Computed values

crystal & space group & system & theory & remark & formation energy [eV] \\
\hline
tetragonal ordered Ga$_{0.8}$Al$_{0.2}$Sb & I$\bar{4}$ & neutral aluminum antisite on the antimony site (next to 4 Ga), 30-atom cell, chemical potentials of the pure elements & r2SCAN & doubtful & 1.78 \\